Simulation summary

Pb₈Se₅S₃, 2D sheet / MACE-MPA-0 (machine-learned potential) (remark: doubtful: the cell and its end members may not have kept one structure) / mixing energy relative to isostructural PbSe and PbS sheets 2.789 meV atom⁻¹